optB88-vdW//rev-vdW-DF2 predicts that MoOCl₃/Mo₃Si(110) (Si-terminated) (remark: the same calculation in rev-vdW-DF2 missed its lab check on binding energies) has a ΔG_ads (harmonic approximation, 200 °C, 10 Pa) of -1.59 eV, a ΔG_ads (harmonic approximation, 300 °C, 10 Pa) of -1.27 eV and a ΔG_ads (harmonic approximation, 400 °C, 10 Pa) of -0.95 eV.